Simulation summary

Crystal	System	Theory	Remark	TS energy relative to separated reactants [eV]	Activation barrier from the adsorbed state [eV]
a-HfO<sub>2</sub> with an OH site density of 6.7 sites/nm²	reaction O-H* + ZrCp(NMe2)3 → O-Zr(C5H5)(NMe2)2* + HNMe2 (ZrCp(NMe2)3 = (cyclopentadienyl)tris(dimethylamido)zirconium) at a full inhibitor layer of (dimethylamino)trimethylsilane (bound by SiMe3(NMe2) + H* → SiC3H9* + C2H7N; 2.5 per nm²), A = 1.19 nm² per cell	rev-vdW-DF2//r2SCAN+rVV10	not checked against measurements; a surface atom is drawn up, over an unknown barrier; an unconfirmed saddle; one patch of a glass that a learned potential made	1.38	2.05